DFT results

non-crystalline InGaZnO4 formed by cooling at 270 kelvin per picosecond, Zn atom (bonded to 5 O; 2.53 Å from the defect) at interstitial H (charge -1; as a hydroxyl; nearest metals Zn at 2.5 Å, Ga at 2.8 Å, In at 2.9 Å, Zn at 3.0 Å and Ga at 3.1 Å) by HSE06 on r2SCAN geometries (remark: such values missed their lab check; a learned potential made the glass; metals trap two of the electrons, and in HSE06 such forms are almost never as stable as charge +1; includes a lasting rearrangement of the glass) -> C_Q (e²qQ/h) of ⁶⁷Zn 23.1 MHz